Simulation summary

amorphous Si54B46 oxynitride with 10% N / r²SCAN+rVV10 (remark: a learned potential made the glass) / material density 2.052 g/cm³ / Young's modulus E 46.5 GPa / mean coordination of the cations 3.50 / average bond length 1.535 Å / formation energy per atom -2.54 eV per atom
non-crystalline ZrO2-Nb2O5-Bi2O3 (molar ratio 66.7:26.7:6.7) / r²SCAN with HSE06's shift (remark: a learned potential made the glass) / calculated optical band gap (Tauc) 4.24 eV / refractive index (633 nm) 2.230